Computed values

| Crystal | Case | Theory | Remark | Result |
|---|---|---|---|---|
| β-Si3N4(0001) with 6.0 NH2/nm² and 6.0 NH/nm² | band of the scissor of NH2 bonded to Si (mixed with the scissor of NH2 bonded to Hf; one mode per cell) at the reacting site before the step N-Hf(NH2)(NMe2)2* + NH3 → N-Hf(NH2)2(NMe2)* + HNMe2 (earlier: Hf(NMe2)4 binds at N-H and loses NMe2 as HNMe2, then NH3 replaces the grafted group's NMe2 with NH2, releasing HNMe2), in-plane cell area of 1.5 nm² | DFT-PBEsol | not checked against measurements | infrared intensity per cell for polarization perpendicular to the surface 0.8 km/mol |
| TaN(001)–amorphous Al2O3–TaN(001) junction | O atom (bonded to 2 Al at 1.80 to 1.95 Å and 1 Ta at 2.12 Å; 1.9 Å into the amorphous Al2O3 from the electrode's outer plane) in a stack | PBEsol ΔSCF on r2SCAN geometries | atoms' shifts narrowly missed their lab check; one small model of the interface; the stack has a lower, rebuilt form; the shift's zero is unsure by a few tenths of an eV | ΔBE(O 1s) vs. the mean in amorphous Al2O3 at 3–5.5 Å from the metal -1.02 eV; initial-state part of the O 1s XPS chemical shift, measured from the mean peak position 3–5.5 Å away from the metal in the amorphous Al2O3 -0.30 eV; final-state term of ΔEB(O 1s) relative to the mean line 3–5.5 Å from the metal in a-Al2O3 -0.72 eV |